Simulation summary

[r2SCAN on HSE06 geometries] monoclinic HfO2 [P21/c], defect pair of a Nb dopant on a Hf site and a Ca dopant on a Hf site, charge -2, spin 1/2, about C1 symmetry, nucleus: O with 1 Hf at 1.98 Å, 1 Nb at 1.99 Å and 1 Ca at 2.33 Å, 1.99 Å from the atom with the most spin: net spin on the atom (in its Voronoi cell) = 0.044 electrons
[r2SCAN on r2SCAN+rVV10 geometries] 2H-MoSe2 (P63/mmc) doped on the Se site to I/(I + Se) = 6.25% (2.0×10²¹ cm⁻³), non-SOC calculation, bulk layered phase, ordered array of charge-neutral dopants, undoped lattice constants from r2SCAN+rVV10 (remark: not checked against measurements): shift on doping of the lowest level into which the conduction band edge splits = -0.376 eV, spectral weight of the lowest level into which the conduction band edge splits = 31 %, shift on doping of the second-lowest level into which the conduction band edge splits = -0.103 eV, spectral weight of the second-lowest level into which the conduction band edge splits = 50 %
[r2SCAN+rVV10] low-cristobalite SiO2(101) with 4.9 NH2 per square nanometre, etch step (*O)SiF3 + HF(g) + H2O(g) → *OH + H2O(g) + SiF4(g) (HF breaking the last Si-O back bond, with H2O as the proton's relay; once the site has reacted with 2 HF), 1.63 nm² surface cell (remark: the surface is metastable, as it has a lower form): change in the cell's outward dipole (after the step, with any gaseous product gone, from the surface before the step) = 0.13 e Å
[r2SCAN with a full core hole] underdense amorphous InGaZnO4 of density 5.53 g/cm³, O atom (of a hydroxyl; neighbours Ga at 2.03 Å (which has 5 O), In at 2.08 Å (4 O); H at 0.981 Å; 0.98 Å from the defect) at interstitial H (charge +1; as a hydroxyl; nearest metals Ga at 2.4 Å, In at 2.7 Å, Ga at 2.8 Å, Zn at 2.9 Å and In at 3.5 Å) (remark: such values missed their lab check; a learned potential made the glass): shift of the onset of the O K-edge absorption (relative to the same atom without the defect) = 1.76 eV, shift of the centroid of the O K-edge absorption (relative to the same atom without the defect) = 0.98 eV
[HSE06 on r2SCAN geometries] GeTe [R3m], polar rhombohedral structure, in compression along [10-10], other stresses relaxed (remark: past the first instability in r2SCAN; on a coarse k-mesh that may miss the band edges): band gap (at r2SCAN's highest stress) = 0.00 eV
[r2SCAN on HSE06 geometries] HfZrO4 [Pc], defect pair of a Si dopant on a Hf site and a Si dopant on a Hf site, polar orthorhombic phase, Hf and Zr in alternate (001) planes, charge +1, spin 1/2, about C1 symmetry, nucleus: O with 1 Si at 1.75 Å and 2 Zr at 2.18 to 2.32 Å, 2.21 Å from the atom with the most spin (remark: a lower, rearranged state exists; in a test radical the isotropic part was over 25% off the all-electron value): isotropic ¹⁷O hyperfine coupling a = -55.5 MHz, axial ¹⁷O hyperfine coupling b (A∥ = a + 2b) = -43.6 MHz
[PBE0-D3(BJ)/SMD//B3LYP-D4 with no outer waters] aqueous conversion of [TaO(C6H5O7)(OH)2]²⁻ (distorted octahedral, singlet, ligand bound by 1 alcohol O and 2 carboxyl O, protonated at carboxyl O) to [Ta(C6H5O7)(OH)4]²⁻ (octahedral, singlet, ligand bound by 1 alcohol O and 1 carboxyl O, protonated at carboxyl O), balanced by liquid water; ligand, in any protonation state: citrate (remark: not checked against measurements): standard Gibbs energy change at 25 °C = 30.2 kJ/mol
[r2SCAN+rVV10//rev-vdW-DF2] O2 adsorbed on Ir(111) precovered with hexafluoroacetylacetonate at 1.9 per nm², 1.61 nm² cell, hfac: hexafluoroacetylacetonate (remark: the same calculation in rev-vdW-DF2 missed its lab check on clean surfaces; the clean surface's cell may differ in width): change in adsorption energy from the clean surface (positive if weaker) = 0.18 eV
[LAK on r2SCAN geometries] amorphous In-Ga mixed oxide with a molar In-to-Ga ratio of 1:1, O atom (bonded to 1 In and 2 Ga; 2.72 Å from the defect) at an O vacancy holding one H (charge -1; as H on metal; the missing O was bonded to 1 In and 2 Ga; nearest metals Ga at 1.6 Å, Ga at 1.6 Å, In at 2.3 Å, In at 3.4 Å and Ga at 3.6 Å) (remark: such values missed their lab check; a learned potential made the glass; metals trap two of the electrons, and in HSE06 such forms are almost never as stable as charge +1): quadrupole coupling C_Q of ¹⁷O = 5.72 MHz
[r2SCAN with a full core hole] amorphous In-Ga-Zn oxide (In:Ga:Zn = 1:3:2), O atom (neighbours Ga at 1.82 Å (which has 4 O), Zn at 1.90 Å (4 O), In at 2.18 Å (5 O); 3.05 Å from the defect) at an O vacancy (charge 0; the missing O was bonded to 2 Ga and 1 Zn; nearest metals Ga at 1.7 Å, Ga at 1.7 Å, Zn at 2.8 Å, Ga at 3.2 Å and Ga at 3.3 Å), 1 eV broadening, energy scale calibrated to ZnO's measured peak (remark: such values missed their lab check; a learned potential made the glass): onset of the O K-edge absorption (where the cross-section reaches 0.25 Mb) = 532.01 eV, centroid of the O K-edge absorption (over 528 to 548 eV) = 538.42 eV, peak energy of the O K-edge absorption (1st of 2 peaks) = 533.3 eV, peak energy of the O K-edge absorption (2nd of 2 peaks) = 536.3 eV
[RPBE//rev-vdW-DF2] Sc(cyclo[C(CH2)CHCHCHCH])(MeCp)2 adsorbed on Sc/Si-terminated ScSi(010) (axes c < a < b) (remark: the same calculation in rev-vdW-DF2 missed its lab check; an adsorbate's ring lies on the surface, and has nearly left its metal): formation energy (against Sc(s), CH4(g) and H2(g)) = 18.94 eV
[r²SCAN] amorphous In-Zn mixed oxide with a molar In-to-Zn ratio of 1:5, 15 O atoms (those within 4 Å of the defect) at an O vacancy with one H 2.3 Å away (charge -1; as H on metal; the missing O was bonded to 1 In and 4 Zn; the metals nearest to the vacant site are Zn at 1.5 Å, Zn at 1.7 Å, Zn at 2.0 Å, Zn at 2.4 Å and In at 2.4 Å) (remark: not checked against measurements; a learned potential made the glass; it may ionize in a larger cell; metals trap two of the electrons, and in HSE06 such forms are almost never as stable as charge +1; without the cell's charged background, about 0.2 eV higher per unit of positive charge): mean initial-state O 1s binding-energy shift (relative to the same atoms without the defect) = -0.12 eV
[HSE06] zinc blende BAs, defect pair of the B vacancy and a Si dopant on a B site, charge-state-specific ground-state geometry (remark: not checked against measurements): relaxation volume (charge -2, Fermi level at the valence band top) = 11.0 Å³, relaxation volume (charge -2, Fermi level at the conduction band bottom) = 13.2 Å³, slope of the formation energy with tensile biaxial strain in the (001) plane (charge -2, Fermi level at the valence band top, minimum over orientations) = -155 meV/%, slope of the formation energy with tensile biaxial strain in the (001) plane (charge -2, Fermi level at the valence band top, maximum over orientations) = -147 meV/%, slope of the formation energy with tensile strain under uniaxial stress along [110] (charge -2, Fermi level at the valence band top, minimum over orientations) = -84 meV/%, slope of the formation energy with tensile strain under uniaxial stress along [110] (charge -2, Fermi level at the valence band top, maximum over orientations) = -63 meV/%
[PBEsol on r2SCAN geometries] RuSi [Pm-3m], solute Cd atoms, chemical-potential range limited by precipitation of the pure elements or by vacancies forming spontaneously, without other compounds as competing phases (remark: the same calculation in r2SCAN missed its lab check; may not be converged with the cell's size; this route is in doubt): equilibrium activation energy of diffusion by Ru vacancies, from its most stable site (Ru-rich) = 7.73 eV, equilibrium activation energy of diffusion by Si vacancies, from its most stable site (Ru-rich) = 2.37 eV, equilibrium activation energy of diffusion by Ru vacancies, from its most stable site (Si-rich) = 4.97 eV, equilibrium activation energy of diffusion by Si vacancies, from its most stable site (Si-rich) = 3.29 eV
[r2SCAN+rVV10 with PBEsol's Born charges and ε∞] rutile TiO2 codoped with 2 Ga_Ti and 1 W_Ti per 16 f.u., most favourable arrangement found, vanishing stress tensor, Fmm2, reference rutile axes a ≤ b, single domain at 0 K, mechanically clamped (remark: this method missed its lab check; functionals disagree over twofold along one direction; the cell is polar, so this may be a frozen ferroelectric's response; undoped rutile TiO2 comes out much too soft): mean static permittivity = 234, static permittivity along a = 226, static permittivity along b = 226, static permittivity along c = 249
[r2SCAN ΔSCF] amorphous In-Ga-Zn-O (In:Ga:Zn = 1:3:6), O atom (of a hydroxyl; neighbours Zn at 1.94 Å (which has 5 O), In at 2.19 Å (4 O), Ga at 2.32 Å (5 O); H at 0.988 Å; 0.99 Å from the defect) at interstitial H (charge -1; as a hydroxyl; nearest metals Zn at 2.4 Å, Zn at 2.4 Å, Ga at 2.6 Å, In at 2.7 Å and Ga at 3.0 Å) (remark: a learned potential made the glass; metals trap two of the electrons, and in HSE06 such forms are almost never as stable as charge +1; includes a lasting rearrangement of the glass; without the cell's charged background, about 0.2 eV higher per unit of positive charge): core-level O 1s binding-energy shift (relative to its element's mean in the defect-free film) = 0.36 eV
[PBEsol (partly with r2SCAN force constants) + T-matrix and Boltzmann transport] zinc-blende GaAs [F-43m], Ti on Ga's site, charge -1, 2 unpaired electrons, no free-carrier scattering, 1e20 defects/cm³ (remark: the same calculation in r2SCAN missed its lab check on dopants that give free carriers; the defect's scattering is probably a little low; leaves out scattering by the defect's spin or reorientation; from a small supercell, whose images affect the defect strongly; the force constants are rough; sensitive to a small gap between the defect's levels): lattice thermal conductivity at 300 K (free paths limited by boundaries to 20 nm) = 5.06 W/(m K), lattice thermal conductivity at 300 K (free paths limited by boundaries to 100 nm) = 9.49 W/(m K), lattice thermal conductivity at 300 K (free paths limited by boundaries to 1000 nm) = 15.7 W/(m K)
[transition-state theory with Eckart tunneling on ωB97M-V//ωB97X-D3(BJ)] oxidative addition reaction NiCl2 + CH4 → NiH(CH3)Cl2 in the gas phase (remark: this method missed its lab check on rates; needs a change of spin, so may be far slower; may be far slower at low pressure; a path in another spin may be far faster): log10 of the reaction probability per collision (100 °C, triplet path, high-pressure limit) = -40.8, log10 of the reaction probability per collision (200 °C, triplet path, high-pressure limit) = -32.3, log10 of the reaction probability per collision (300 °C, triplet path, high-pressure limit) = -26.8, log10 of the reaction probability per collision (400 °C, triplet path, high-pressure limit) = -22.8
[RPBE] W [Im-3m], Mo migration by the vacancy mechanism, path: the lowest for long-range travel, on W's site, paired with a vacancy of W: migration barrier = 1.68 eV
[RPBE//r2SCAN+rVV10] amorphous Si3N4 with 4.3 F and 4.3 NH per nm², etch step (*N)3SiF + CH3F(g) → (*N)2SiF2 + *N(CH3) (CH3F breaking the Si-N back bond), at the Si that starts bonded to F at 1.58, N at 1.73, N at 1.77 and N at 1.80 Å, whose 1.80 Å bond breaks, 1.16 nm² cell (remark: not checked against measurements; its edge-sharing tetrahedra may be unusually reactive; one patch of a glass that a learned potential made; one site of one small amorphous model; the surface is metastable, as it has a lower form): reaction energy (from the separated reactants to the product) = -0.21 eV
[optB88-vdW//rev-vdW-DF2] Al(CH3)2Cl adsorbate on the Al termination of θ-CuAl2(001) with an existing iodine adlayer of 6.8 atoms nm⁻², surface cell area 1.46 nm² (remark: the same calculation in rev-vdW-DF2 missed its lab check on clean surfaces): adsorption energy (negative if bound) = -0.70 eV
[r²SCAN] amorphous Ga2O3, Ga atom (bonded to 4 O; 3.29 Å from the defect) at an O vacancy holding one H (charge +1; as H on metal; the missing O was bonded to 3 Ga; nearest metals Ga at 1.9 Å, Ga at 2.2 Å, Ga at 2.2 Å, Ga at 3.2 Å and Ga at 3.4 Å) (remark: not checked against measurements; a learned potential made the glass; without the cell's charged background, about 0.2 eV higher per unit of positive charge; with the core hole its sign may differ): initial-state Ga 1s binding-energy shift (relative to its element's mean in the defect-free film) = 0.32 eV, initial-state Ga 1s binding-energy shift (relative to the same atom without the defect) = -0.11 eV
[HSE06] As_Ga defect near the HfO2-on-GaAs(110) interface, 4.9 Å deep in GaAs at the lower interface 2, GaAs(110)/HfO2, 4 As neighbours (remark: one site in one model; this method missed its lab check): vertical level above valence band of GaAs (charge +1 to 0) = 0.82 eV, relaxation energy after the vertical transition (charge +1 to 0) = 0.18 eV, vertical level above valence band of GaAs (charge 0 to +1) = 0.46 eV, relaxation energy after the vertical transition (charge 0 to +1) = 0.18 eV, mass-weighted displacement ΔQ between the charge states (+1/0) = 2.7 amu^½ Å
[RPBE//rev-vdW-DF2] Rh(C2H4)2Cp adsorbed on Rh(100) (remark: the same calculation in rev-vdW-DF2 missed its lab check on binding energies; an adsorbate's ring lies on the surface, and has nearly left its metal; some starts fell apart, so it may be short-lived): harmonic free energy of adsorption at 10 Pa (200 °C) = 0.52 eV, harmonic free energy of adsorption at 10 Pa (300 °C) = 0.81 eV, harmonic free energy of adsorption at 10 Pa (400 °C) = 1.10 eV